Computed values

r²SCAN-D4//ωB97X-D3(BJ) predicts that gaseous FeCl2(CO)2 (name: dicarbonyldichloroiron) (remark: not checked against measurements) has an IE_v of 8.97 eV, a vertical first electron affinity of 2.05 eV, an electron affinity (adiabatic) of 3.01 eV and a vertical detachment energy (VDE) of the anion of 3.22 eV.